At the r2SCAN level, the Σ3 (110) twist grain boundary in fcc Al shows a shortest Al-Al distance of 2.66 Å.